DFT results

A surface Si atom (bonded to 3 Si, and to C of the adsorbate; 0.1 Å below the adsorbate-free surface's top heavy atom) beside reacted CF2 (turned into CHF2 (with H from the slab, on Si)) on H-terminated Si(111) (one H per top-layer Si atom) (coverage 0.87 per nm²) was studied in r2SCAN+rVV10 (remark: other products may be lower), where its r(Si-Si) equals 2.34 Å and its substrate–adsorbate bond distance d(Si–C) equals 1.94 Å.